First-principles data

With rev-vdW-DF2, we obtain for AlCl* → Al* + Cl* on Al-terminated Ni2Al3(10-11) (remark: the saddle has no imaginary mode on a rigid slab) an aluminum-chlorine distance in the activated complex (bond being broken) of 3.09 angstrom, a q_Bader(ads) at the TS of -0.63 e and an E_ZPE(TS) − E_ZPE(IS) of -0.02 eV.
With TASK on r2SCAN geometries, we obtain for Zn2SnO4 (P4122) with 6.25% Mo substitution for Zn (1.5×10²¹ cm⁻³) (periodic array of neutral dopants, site beside 6 O, at the undoped r2SCAN lattice, no spin-orbit coupling) (remark: the same calculation in HSE06 missed its lab check) a cc component of the optical mass tensor for undoped host bands rigidly filled to the same electron density of 0.482 m₀ and an optical mass tensor component normal to c for undoped host bands rigidly filled to the same electron density of 0.489 m₀.
With r2SCAN+rVV10, we obtain for the etch step (*Ge)2(*GeH)Si(OH) + HCl(g) → (*Ge)2SiCl(OH) + *GeH2 (HCl breaking the Si-Ge dimer bond) on Si0.5Ge0.5(100), with OH on each dimer's Si and H on its Ge, on alternate sides of the row (at the Si that starts bonded to O at 1.66, Ge at 2.39, Ge at 2.39 and Ge at 2.46 Å, whose 2.46 Å bond breaks, 1.22 nm² cell) (remark: one random arrangement of the alloy) a shift in the out-of-plane dipole per cell relative to the pre-step surface (positive toward vacuum, after reaction and loss of any volatile product) of -0.08 e Å.
With PBE0-D3(BJ)//ωB97X-D3(BJ), we obtain for the gas-phase ligand-exchange reaction Ta(CH3)3I2 + Al(CH3)3 → Ta(CH3)4I + Al(CH3)2I (remark: not checked against measurements) a molar reaction enthalpy Δ_rH at T = 298 K of 9.1 kJ mol⁻¹.
Calculations on the Si-O bond-breaking step in wet etching of Ga silicate by aqueous HF2⁻ (cluster model SiF3-OGa(OH)2(H2O)) (3 further explicit waters, etchant at 1 mol/L, an alternative to the lowest path found, associative path) with ωB97M-V/SMD//B3LYP-D4 (remark: this method missed its lab check; the metal has fewer neighbors than in many solids, so may react far more easily than its film; the metal may hold too few waters; forms with a further bridge, which can be much lower, were left out) yield a Gibbs free energy barrier at 25 °C (largest rise from the reactants or any preceding minimum) of 51.8 kJ mol⁻¹.
With binary-encounter-Bethe (BEB) theory on G0W0 levels//ωB97X-D3(BJ), we obtain for gaseous CH2F2 (name: difluoromethane) (remark: not checked against measurements) an energy of the electron-impact ionisation cross-section maximum of 108 eV.
Calculations on C bound to the B vacancy in HfB2 [P6/mmm, #191] (C next to 3 B, including the vacancy's formation, C taken from diamond, removed B referred to the pure element) with RPBE on rescaled r2SCAN geometries (remark: not checked against measurements) yield a solution energy E_sol excluding zero-point energy of 2.00 eV.
With r2SCAN on HSE06 geometries, we obtain for the In-vacancy pair (In_Ga–V_Ga) in beta-Ga2O3 (charge -2, spin 1/2, on the Ga site with 4 O at a mean 1.84 Å and the Ga site with 6 O at a mean 2.00 Å, about Cs symmetry, nucleus: Ga with 6 O at 1.93 to 2.06 Å, part of the defect, 3.59 Å from the atom with the most spin) a ⁶⁹Ga quadrupole coupling constant of 9.69 MHz and an atomic spin population (Voronoi partitioning) of 0.000 electrons.
With HSE06, we obtain for an O atom (bonded to 2 Si at 1.63 to 1.64 Å with an angle of 150°; 0.0 Å from the defect's centre; 4.2 Å into the amorphous SiO2 from the interface) at an O dangling bond (backed by one Si) (charge 0; spin moment 1 μB; 4.2 Å into the amorphous SiO2 from the interface) in a stack of Si(111)–SiO2 interface (remark: one small model of the interface; atoms move off their sites; the defect has rebonded away from its first site) an IAO-derived net atomic charge q(O) in the ground state of -0.92 e.
Calculations on the reactant complex of the gas-phase oxidative addition Rh(EtCp)(CO) + SiH2Cl2 → RhH(SiHCl2)(EtCp)(CO) (singlet) with ωB97X-D3(BJ) yield an interatomic distance R(Si-H) for the bond cleaved during the reaction of 1.47 angstrom, a Mayer bond order of the reaction's scissile Si–H bond of 0.92, a r(Rh–Si) for the bond made in the reaction of 2.63 angstrom, a MBO(Rh–Si) for the bond formed during the reaction of 0.42, a r(Rh–H) for the bond made in the reaction of 2.97 angstrom and a MBO(Rh–H) for the bond formed during the reaction of 0.03.
Calculations on the aqueous conversion of [Cu(HO2)(H2O2)(O2)(H2O)] (square planar, triplet, ligand bound by 2 O and 1 OH, protonated at O ×2 and coordinated O) to [Cu(HO2)(H2O2)(O2)(H2O)] (square pyramidal, triplet, ligand bound by 3 O and 1 OH, protonated at O ×2 and coordinated O) (ligand, in any protonation state: peroxide) with r2SCAN-D4/SMD//B3LYP-D4 with no outer waters (remark: not checked against measurements; a ligand is largely a radical, so the oxidation state is only formal) yield a standard Gibbs free energy change at 25 °C of -3.7 kJ mol⁻¹.
Calculations on CCHNH(ads) on CoSi2(110) with Co/Si termination with rev-vdW-DF2 yield a q_ads (Bader) of -1.96 e, a work-function difference between the surface with and without the adsorbate, one adsorbate per 1.21 nm² of -0.39 eV and a top harmonic vibrational frequency of the adsorbed species of 3332 cm-1.
With CCSD(T)//ωB97X-D3(BJ), we obtain for the gas-phase dissociation Mo(NtBu)Br → Mo(NtBu) + Br (remark: not checked against measurements; some of this molecule's thresholds have a large triples correction; a ground state's spin is unsure; spin-contaminated) a 0 K bond dissociation energy of 4.34 eV.
With ωB97M-V without VV10//ωB97X-D3(BJ), we obtain for gaseous MnCp(C2H4)(CO)2 (name: dicarbonyl(cyclopentadienyl)(ethylene)manganese) (remark: not checked against measurements) an α_iso (static, electronic) of 19.3 Å³.
Calculations on Cr on the Ti site (Cr_Ti) in tetragonal SrTiO3 (charge +1, spin 1/2, about C1 symmetry, nucleus: Sr with 12 O at 2.65 to 2.95 Å, 3.31 Å from the atom with the most spin) with HSE06 (remark: some of the distortion may be the host's own) yield a ⁸⁷Sr quadrupole coupling e²Qq/h of 7.40 MHz, an asymmetry parameter η of 0.80, an atomic spin population (Voronoi partitioning) of 0.001 electrons and a d-orbital spin population in the atom's PAW sphere of 0.001 electrons.
Calculations on an O atom (in O2; bonded to O, and to Si of the surface) of reacted O2 (split into O (on N) and O (on Si)) on amorphous Si3N4 surface with F and NH densities of 4.3 and 4.3 nm⁻², respectively (coverage 0.86 per nm²) with HSE06 ΔSCF on r2SCAN+rVV10 geometries (remark: not checked against measurements; one small patch, and a learned potential made the glass; the surface is metastable, as it has a lower form; other products may be lower; less sure, as electrons probably drifted into a level that the hole pulls down) yield a ΔBE(O 1s) vs. gas-phase H2O (reference O bonded to 2 H) of -3.58 eV.